Calculated properties

crystal	space group	system	method	⟨dNN⟩ [Å]	minimum distance from Ta to its nearest neighbors [Å]	distance from tantalum to the furthest atom in its first coordination sphere [Å]
delafossite copper tantalum nitride	R-3m, #166	biaxially strained by +1.6% in the (10-10) plane, cell otherwise fixed	r2SCAN	1.941	2.108	2.122